GeSn3S3Se5 (P3m1) was studied in LDA, where its volume per atom equals 22 Å3/atom. Li2BiAsF12 (P-1) (uniaxially strained by -1% along [001]) was studied in SevenNet-l3i5 (machine-learned potential), where its volume per atom equals 14 Å3/atom.